Simulation summary

compound & case & method & remark & energy relative to F on the surface [eV] \\
\hline
F at a subsurface interstitial site of the Ni/Si-terminated NiSi(111) surface & axes b < a < c, the most weakly bound atom of an adsorbed layer of 5.2 F atoms/nm² (4 per cell), with the others left on the surface, most stable site up to 2.15 Å deep & BEEF-vdW on rescaled rev-vdW-DF2 geometries & the same calculation in rev-vdW-DF2 missed its lab check on pure metals; metastable, as a structure with another adatom moved lies lower & 3.95 \\
fluorine interstitial in the subsurface region of θ-CuAl₂(001) (Al-terminated) & adsorbate density 9.6 F nm⁻² (7/cell), lowest-energy subsurface position of the weakest-bound atom for depths down to 2.15 Å, remaining adsorbates on the surface & rev-vdW-DF2 & this method missed its lab check on pure metals; the layer reconstructs the surface, and other reconstructions may be lower; a whole plane shifted sideways, so it may depend on the slab's size; metastable, as a structure with a displaced host atom lies lower & 1.05 \\